chalcopyrite BeGeP2 by G0W0@HSE06 → minimum direct energy gap E_g from HSE06-based G₀W₀ 2.24 eV, E_g^dir − E_g (HSE06+G0W0) 0.27 eV